DFT results

formula, space group, method, position of the reflectivity dip [nm], minimum reflectance of the dip [%]
LaMgPt2Ga, "I-4m2, #119", DFT (r2SCAN), 480, 34
YNiGaAl3, "Cmcm, #63", DFT (r2SCAN), 420, 55
Heusler Cu2TiAl, -, DFT (r2SCAN), 440, 35
YSc2MgZn4, "R-3m, #166", DFT (r2SCAN), 410, 48